Calculated properties

When hafnium germanate [I4₁/a, No. 88] is calculated with PBE+D3, the polycrystalline shear modulus G is 93.2 GPa, the isotropic modulus of elasticity E is 245 GPa, the ν_iso is 0.314, the C11 is 409 GPa, the C12 is 168 GPa and the C13 is 132 GPa.
When hexagonal vanadium diboride is calculated with revPBE+D3, the polycrystalline shear modulus G is 277 GPa, the isotropic modulus of elasticity E is 641 GPa, the ν_iso is 0.155, the C11 is 749 GPa, the C12 is 121 GPa and the C13 is 136 GPa. Experimentally, it has a Young's modulus of 510 GPa.